Computed values

r2SCAN+rVV10 predicts that a Pca2_1 ZrO2 (100) slab in vacuum (6 cation layers) (polar axis c, 1×2 cell, bare, doped with 2 Nd for Zr and 1 O vacancy per 51 Å² cell, dopants in the middle layers) (remark: not checked against measurements; the doped film is only metastable; the k-mesh can miss a band edge; 4f levels left out) has an ionisation energy I measured to the upper of the slab's two vacuum levels of 7.57 eV, a depth of the valence band maximum below the lower of the two surface vacuum levels of 7.15 eV, an electron affinity Eea of the termination with the higher vacuum energy of 3.99 eV, an E_vac − E_CBM on the side where the vacuum level is lower of 3.57 eV and a calculated band gap (counting any surface states) of 3.59 eV.
r2SCAN on r2SCAN+rVV10 geometries gives one H2 molecule in amorphous HfAl2O5 (at one cell's bottleneck, in a ring of 3 Al, 2 Hf and 5 O atoms, centred 1.59 Å from the nearest atom of the undisturbed glass, closest contact H to O 1.93 Å) (remark: not checked against measurements; a learned potential made the glass; bonds of the glass change; for the intact gas, which may also react with the glass) a gas permeation barrier, taken as the maximum insertion energy along the easiest path through the glass with respect to the free gas of 2.01 eV and a migration barrier from the lowest-energy site to the highest saddle point on the most favorable path through the glass of 1.55 eV.
r2SCAN gives Al-site Mn at a perfect 60° dislocation with Al core in aluminum arsenide (AlAs) (F-43m) (Burgers vector 1/2⟨110⟩, line along ⟨110⟩, glide plane (111), core structure: glide set, with a 5/7 ring and a single period, one defect per 16.1 Å of line) a shortest bond length of Mn at the dislocation core in the -1 charge state of 2.55 angstrom, a Löwdin charge on Mn at the dislocation core in charge state -1 of 1.10 e, a Hirshfeld moment on the Mn atom at the dislocation core (q = -1) of 4.49 μ_B, a distance from the dislocation core center to the most stable site, q = -1 of 3.0 angstrom and an excess Voronoi volume, in the undecorated dislocation core, of the lowest-energy site for defect charge -1 of 8.4 %.
r2SCAN ΔSCF on HSE06 geometries gives an In atom (bonded to 5 O at 2.06 to 2.27 Å and 1 F at 2.37 Å; bonded to the added F; 2.6 Å into the amorphous InGaZnO4 from the interface) at an O vacancy with added F (charge +1; 1.9 Å into the amorphous InGaZnO4 from the interface) in a stack of amorphous SiO2 on amorphous InGaZnO4 (model 2) (remark: atoms' shifts narrowly missed their lab check; one small model of the interface) an In 3d core-level shift (CLS) referenced to the same atom in the defect-free cell of 0.29 eV.
RPBE gives a single Ta adatom at a close-packed step of fcc Co(100) (remark: the same calculation in r2SCAN+rVV10 missed its lab check on barriers; the adatom is metastable, as it's lower once it enters or rearranges the surface) an upper-terrace diffusion barrier (hopping) of 0.754 eV, a ledge diffusion barrier, hopping at the foot of the step of 0.294 eV, a barrier for adatom descent by rolling over the step edge, from the upper-edge site of 1.432 eV, an Ehrlich–Schwöbel barrier via hopping (saddle-point energy at the step minus that on the terrace) of 0.824 eV, an interlayer diffusion barrier by the exchange (push-out) mechanism, from the upper step edge of 0.545 eV and an ES barrier for descent by exchange, E_saddle(step) − E_saddle(terrace) of -0.063 eV.
HSE06 gives a near-interface O dangling bond (one Ge back-bond) in the GeO2/Ge(110) system (1.6 Å into the amorphous GeO2 from interface 1, Fermi level at the VBM of Ge, against H2 molecules) (remark: one site in one model; the defect moves or rebonds away from this site; its rebonding leaves an atom further out short of a bond; not checked against measurements) an E_form(q = 0) with respect to the H-passivated site of 1.51 eV.
transition-state theory on HSE06-D3(BJ)//r2SCAN+rVV10 with a ωB97M-V cluster correction predicts that the reaction O-H* + GeCl4 + NMe3 → O-GeCl3* + NMe3·HCl (first ligand exchange) on SiO2(101) (α-cristobalite, 4.9 single silanols/nm²) (1.63 nm² cell) (remark: r2SCAN+rVV10 missed its lab check on barriers; the products lie above the transition state) has a log10 k for the surface reaction of the adsorbed reactant (k in s⁻¹, 100 °C) of 3.9, a log10 k for the surface reaction of the adsorbed reactant (k in s⁻¹, 200 °C) of 5.6, a log10 k for the surface reaction of the adsorbed reactant (k in s⁻¹, 300 °C) of 6.6 and a log10 k for the surface reaction of the adsorbed reactant (k in s⁻¹, 400 °C) of 7.4.
PBE0-D3(BJ)/SMD//B3LYP-D4 with no outer waters and a literature proton hydration energy predicts that the reaction [Fe(C3H2O4)(H2O)4](aq) ⇌ [Fe(C3H2O4)(OH)(H2O)2]⁻(aq) + H2O + H⁺(aq) (ligand, in any protonation state: malonate) (remark: the same calculation in ωB97M-V/SMD missed its lab check; the method's mean absolute error on like measurements is 4.1 log units) has a pK_a at 25 °C of 10.3.
binary-encounter-Bethe (BEB) theory on Hartree-Fock orbitals with an ωB97M-V threshold predicts that gaseous BF2Cl (name: chlorodifluoroborane) (remark: this method missed its lab check) has a maximum total ionisation cross section by electron impact of 5.94 Å².
r2SCAN+rVV10 gives the reaction Al-O + NH3 → Al-NH2 + H-O of one molecule with one Al-O bond in a-Al3O3N (at one 1.78 Å bond picked for a low transition state and for a low product, with the attacked Al bonded to 4 O and 1 N, and the leaving O to 3 Al at angles of 131° and 134° to the bond, before the molecule comes) (remark: a learned potential made the glass) an atoms-in-molecules (AIM) charge on the Al undergoing attack of 2.49 e and an AIM charge on the departing oxygen atom of -1.66 e.
r2SCAN ΔSCF gives the Vac_N-Be_Ga complex in gallium nitride (GaN) (charge +2, atom: Ga with 3 N at 1.86 to 1.87 Å, 2.3 Å from the defect) (remark: such values missed their lab check, which had only other elements) a Ga 2p BE shift vs. pristine crystal of 1.62 eV, a Ga 2p initial-state CLS vs. defect-free bulk of 1.74 eV and a ΔEB(Ga 2p) due to final-state effects (vs. the pristine host) of -0.12 eV.
r2SCAN with a full core hole predicts that an O atom (neighbours Ga at 1.97 Å (which has 4 O), Zn at 1.97 Å (4 O), Zn at 2.10 Å (4 O), Zn at 2.11 Å (4 O); 3.89 Å from the defect) at an O vacancy (charge 0; the missing O was bonded to 3 Ga; nearest metals Ga at 1.6 Å, Ga at 1.7 Å, Zn at 3.4 Å, Zn at 3.4 Å and Ga at 3.5 Å) in a-Ga-Zn-O (cation ratio Ga:Zn = 2:1) (1 eV broadening, energy scale calibrated to ZnO's measured peak) (remark: not checked against measurements; a learned potential made the glass; includes a lasting rearrangement of the glass) has an O K-edge XAS peak cross-section (1st of 2 peaks) of 1.62 Mb and an O K-edge absorption cross section at the 2nd of 2 peaks of 0.46 Mb.
DD-RSH-CAM gives the Cr_Mg defect in ordered Mg0.75Cd0.25Te (P-43m) (an ordered alloy) (remark: a charge may not be stable; this method missed its lab check) a highest stable charge q of 1 e.
PBEsol on rescaled r2SCAN geometries gives a suspended (111)-oriented film, 0.64 nm in thickness, of tantalum carbide (TaC) (Fm-3m) (5 atomic layers, both faces Ta-terminated) (remark: not checked against measurements) a per-atom excess energy E_exc vs. bulk (0 K, extra atoms vs. Ta metal) of 0.501 eV/atom and an excess energy normalised by nominal surface area (T = 0 K, extra atoms referred to tantalum metal) of 2.35 J m-2.
DD-PBE0 on HSE06 geometries gives Nb on Hf's site next to Zr on Hf's site in monoclinic HfO2 (P21/c) (charge -1, spin 1, about C1 symmetry, nucleus: Nb with 7 O at 2.11 to 2.28 Å, part of the defect and with the most spin) (remark: transition-metal guests' couplings missed their lab check; much of the isotropic part may be the PAW potential's error; the PAW potential put a test molecule's isotropic part far off; the orbital term is left out, and may be large) an isotropic part of the ⁹³Nb hyperfine tensor of -246 MHz.
r2SCAN gives H_i defect in amorphous In-W oxide, cation ratio In:W = 14:1 (charge +1, as a hydroxyl whose O is bonded to In at 2.12 Å, In at 2.16 Å, In at 2.33 Å, with the next O 1.42 Å from H) (remark: a learned potential made the glass; this method's wavenumbers just missed their lab check) an O-H stretching frequency in the harmonic approximation of 2468 cm^-1, a length of the O–H bond of 1.028 angstrom and a QB(H) of 0.64 e.
HSE06 (partly with r2SCAN force constants) + T-matrix predicts that the H_Ge defect in germanium (Ge) (charge -3, H relaxed off the site, like an interstitial beside a vacancy) (remark: not checked against measurements; rough, as its electronic state depends on the k-points; rough, as an atom is too loosely held to be harmonic) has a lowest resonant phonon-scattering frequency, sharp or broad, from the scattering phase shifts of 1.8 THz.
r2SCAN ΔSCF on r2SCAN+rVV10 geometries predicts that a C atom (in C8H13Pt; bonded to H, 2 C and Pt) of reacted Pt(MeCp)Me3 (split into C8H13Pt (on Ge and Si) and CH3 (on Si)) on bare Si0.5Ge0.5(100), with buckled dimers (p(2×2)) (coverage 0.82 per nm²) (remark: not checked against measurements; one random arrangement of the alloy; other products may be lower; less sure, as electrons probably drifted into a level that the hole pulls down) has a core-level C 1s binding-energy shift (relative to C bonded to H, 2 C and Pt in gaseous Pt(MeCp)Me3, C-C 1.43 Å, C-Pt 2.33 Å) of -0.71 eV and a final-state (screening) part of the C 1s shift (relative to C bonded to H, 2 C and Pt in gaseous Pt(MeCp)Me3, C-C 1.43 Å, C-Pt 2.33 Å) of -1.69 eV.
r2SCAN gives a Si dangling bond (backed by three C) with B in place of the Si near the interface of nitrided SiO2 on the polar faces of 4H-SiC (0.7 Å into the 4H-SiC from interface 1, the Si face, (0001), of 4H-SiC against nitrided SiO2) (remark: one site in one model; one charge is only metastable; the same calculation in HSE06 missed its lab check) a thermodynamic charge-state transition energy (0/-1) measured from the valence band top of 4H-SiC of 2.78 eV and a thermodynamic charge-state transition energy (-1/-2) measured from the valence band top of 4H-SiC of 3.36 eV.
HSE06 (relaxed in HSE06) gives O_i defect in amorphous Ga-Zn oxide, cation ratio Ga:Zn = 1:1 (at a site where it rests at charge 0 as a peroxide ion, with O bonded to Ga at 1.92 Å, Ga at 1.93 Å, and O bonded to Zn at 2.04 Å, Zn at 2.13 Å) (remark: a learned potential made the glass; not checked against measurements, and a related check on crystals missed; one site in one model; may include the glass's own relaxation; a lower form of another sort isn't counted) a (0/1-) thermodynamic transition level below the conduction band edge of 1.01 eV and a (0/1-) thermodynamic transition level above the valence band edge of 1.85 eV.
r2SCAN gives an unsupported nanowire of diameter 0.59 nm with its axis along [110], made of tantalum nitride (TaN) (Fm-3m) (8 atoms per repeat, as Ta4N4) (remark: magnetic here, unlike the bulk, perhaps spuriously) a Fermi-level DOS per atom of 0.148 states/(eV atom).
r2SCAN gives tantalum trialuminide (TaAl3) (I4/mmm) (D022 structure, in shear on (001) along [110], other stresses relaxed) (remark: past the first instability in r2SCAN) a bond distance r_Ta–Al (bond with the largest elongation, shear strain 21%) of 3.167 angstrom, a bond distance r_Ta–Al (bond with the largest elongation, shear strain 24.5%) of 3.229 angstrom, a bond distance r_Ta–Al (bond with the largest elongation, shear strain 28%) of 3.292 angstrom, a bond distance r_Ta–Al (bond with the largest elongation, shear strain 31.5%) of 3.353 angstrom and a bond distance r_Ta–Al (bond with the largest elongation, shear strain 35%) of 3.415 angstrom.
r2SCAN+rVV10 gives a surface N atom (bonded to 2 Si, and to C of the adsorbate; 0.3 Å below the adsorbate-free surface's top heavy atom; one of 2 alike) beside intact adsorbed Mo(CO)6 on bare β-Si3N4(0001) (coverage 0.67 per nm²) (remark: the surface is metastable, as it has a lower form; at best metastable, as a reacted form is lower) a shortest N–Si bond of 1.75 angstrom, a longest N–Si bond length of 1.78 angstrom and a N–C bond length to the adsorbate of 1.35 angstrom.
r2SCAN+rVV10 predicts that a w-ZnO(0001) parallel-plate capacitor (WSi2(110) plates, shorted, V = 0) (8 cation planes thick, tetragonal WSi2 strained to fit the film, abrupt single-domain model, at the interface that the polarization points away from) (remark: not checked against measurements; the electrode is strained by up to 5.8%) has a 2D density of Zn(film)···W(electrode) close contacts of 6.3 per nm², a d_min(Zn_film–W_electrode) of 3.15 angstrom and an avg. contact length, film Zn to electrode W of 3.30 angstrom.
HSE06 predicts that the Zn_Al-Hf_Al complex in aluminum nitride (AlN) (charge -1, spin 1/2, about Cs symmetry, nucleus: Zn with 4 N at 2.00 to 2.05 Å, part of the defect, 3.05 Å from the atom with the most spin) (remark: the isotropic part lacks core polarization) has an isotropic hyperfine coupling constant of ⁶⁷Zn of -0.17 MHz and a ⁶⁷Zn anisotropic hyperfine constant b (A∥ = a + 2b) of 0.07 MHz.
HSE06 predicts that a Si atom (bonded to 4 N at 1.71 to 1.81 Å; 1.8 Å from the defect's centre; 4.3 Å into the amorphous Si3N4 from the interface at the N face (000-1) of Al0.25Ga0.75N) at an N dangling bond (backed by two Si) (charge +1; 3.4 Å into the amorphous Si3N4 from the interface at the N face (000-1) of Al0.25Ga0.75N) in a stack of Si3N4/Al0.25Ga0.75N (polar faces) (remark: one small model of the interface; the defect has rebonded away from its first site) has a Si IAO charge (ground state) of 1.44 e.
r2SCAN+rVV10 predicts that a 6-atom Pd cluster on bare GaAs(110) (remark: this method missed its lab check; reactions weren't searched for, so a lower one may exist) has a relative energy of the surface-bond-cleaving geometry versus the lowest-lying intact geometry of -0.68 eV.
rev-vdW-DF2 gives the dissociation of adsorbed RhCl(CO)2 into adsorbed Rh(CO)2 and Cl on CH3-precovered Rh(111) (6.0 CH3 per nm²) (1.01 nm² cell) (remark: this method missed its lab check on clean surfaces' barriers; the layer rearranges into a higher form than its reference, and a lower one may exist; the search may have missed a lower arrangement of the layer; any barrier to entering the layer is left out) a transition-state energy referenced to the vapour-phase reactant of -2.59 eV.
PBE0-D3(BJ) on r2SCAN+rVV10 geometries gives the reaction Al-O + HCl → Al-Cl + H-O of one molecule with one Al-O bond in a-Al2SiO5 (lowest found in a search over such bonds) (remark: barely checked against measurements; a learned potential made the glass; probably about 0.2 eV too low, to judge by coupled cluster on molecules; the search is unsure in glasses with a metal; the molecule may have easier ways to react) a transition-state energy relative to the gas-phase molecule and pristine glass of -0.27 eV.
rev-vdW-DF2 gives the reaction Cu(hfac)(cod)* + O* → Cu(cod)* + CF3C(O)2CHC(CF3)O* on Cu(111) (cod: 1,5-cyclooctadiene, hfac: hexafluoroacetylacetonate) (remark: the saddle is only one stage's, and another may be higher; DFT didn't follow the whole path) a copper-oxygen distance in the activated complex (bond being broken) of 2.04 angstrom, a C-O separation at the saddle point for the nascent bond of 1.87 angstrom, an absolute value of the transition-state imaginary frequency, frozen slab of 262 cm^-1, a transition-state net Bader charge of the adsorbate of -1.34 e and an E_ZPE(TS) − E_ZPE(IS) of -0.06 eV.
rev-vdW-DF2 predicts that an ordered monolayer of the amine C6H7N (R-NH2 → RNH2*, R = phenyl) on bare Pd(111) substrate (3.81 molecules per nm², 2 per cell) (remark: this kind of calculation missed its lab check; r2SCAN+rVV10's magnetism here may be an artefact; such tilts were far too large) has a mean θ_tilt (tail axis to surface normal) of 48 °.
B2GP-PLYP-D3(BJ)//ωB97X-D3(BJ) gives the gas-phase dissociation V(NtBu)Cl3 → VCl3 + NtBu (remark: not checked against measurements; the double hybrid and the other functionals disagree) a dissociation energy at 0 K of 5.24 eV.